Computed values

When AgAuSn8 in C222, No. 21 is calculated with r²SCAN+SOC, the ΔH_f is 0.1 eV/atom. When Ru3PtGeSi3 in P4mm, No. 99 is calculated with AM05 (remark: doubtful: it includes the strain energy of another functional's geometry), the ΔH_f is -0.5 eV/atom. We ran DFT (PBEsol) on AcScTeO6 in P312, No. 149 and found that its ΔH_f is -2.6 eV/atom. We ran r²SCAN+D3(BJ) on Cd2BiSbO6 in R-3 and found that its ΔH_f is -1.4 eV/atom. When CaNiZn4 in P-6m2, No. 187 is calculated with BLYP, the ΔH_f is -0.3 eV/atom. When Na2SnF6 in P-31m, No. 162 is calculated with r²SCAN+D3(BJ)-ATM, the ΔH_f is -3.0 eV/atom. We ran DFT (r2SCAN) on CuAu-ordered Ga0.5Al0.5N in P-4m2, No. 115 and found that its ΔH_f is -1.2 eV/atom. When LaOBr in P4/nmm, No. 129 is calculated with hybrid DFT (HSE06) (remark: doubtful: it includes the strain energy of another functional's geometry), the ΔH_f is -3.2 eV/atom.